| crystal | system | functional | log10 k_fwd (s⁻¹) at 200 °C | log10 k_fwd (s⁻¹) at 300 °C | log10 k_fwd (s⁻¹) at 400 °C | log10(k_rev/s⁻¹) at 300 °C, per site at unit coverages | log10 of the reactive sticking coefficient at 300 °C |
|---|---|---|---|---|---|---|---|
| reaction Ru(Me-amd)2(CO)2* → Ru(CH3NC(CH3)NCH2)(Me-amd)(CO)2* + H* on Ru(0001) | Me-amd: N,N'-dimethylacetamidinate | harmonic transition-state theory on RPBE//rev-vdW-DF2 | 8.0 | 9.0 | 9.7 | 0.7 | -13.3 |